[DFT-r2SCAN] (001)-oriented triclinic scandium disilicate surface (space group #2): ionisation energy = 7.5 eV
[DFT-r2SCAN] Ag2FeCrSe4 (space group R3m): density ρ = 6.22 g/cc, energy above the convex hull of competing phases = 65 meV atom⁻¹, cohesion energy = 3.39 eV/atom, electronic density of states at the Fermi level N(E_F) = 0.10 per eV per atom
[DFT-HSE06] trigonal B7AsO12 (space group #144): calculated minimum vertical gap between the valence and conduction bands = 6.79 eV
[DFT-r2SCAN] cubic LuIn3 (space group #221): ΔE_f = -0.4 eV/atom
[DFT-r2SCAN] tetragonal V8MnAl (space group #83) (remark: the magnetic order is undecided): maximum magnetic moment on an individual atom = 2.58 Bohr magnetons, saturation magnetisation μ_0M_s = 0.21 T, abs(P(E_F)) = 0.00 %, E(lowest non-FM order) − E(FM) = -7 meV per magnetic atom
[DFT-HSE06] cubic Y4C3 (space group #220): calculated band gap E_g = 1.1 eV
[r2SCAN+rVV10] MgNiO3 (space group C2/m): density ρ = 4.38 g/cc, energy above the convex hull of competing phases = 45 meV atom⁻¹, cohesion energy = 4.80 eV/atom
[DD-RSH-CAM with spin-orbit coupling] LiGe6(BF4)N6F6 (space group P21): calculated band gap E_g = 7.0 eV
[r2SCAN+D4] trigonal V2WO8 (space group #164): ΔE_f = -2.4 eV/atom
[the study of a defect (r2SCAN, along one configuration coordinate)] TiGeO4 (space group Cmmm), Al on Ti's site: Huang-Rhys factor of the defect = 15.0, acceptor-related photoluminescence bandwidth (room temperature) = 0.65 eV
[DFT-r2SCAN] tetragonal CoPd2 (space group #139): net spin moment = 0.9 μ_B/atom
[r2SCAN+U] Magnéli phase Ti6O11 (space group P-1): first-stage gravimetric O2 release capacity = 3.5 %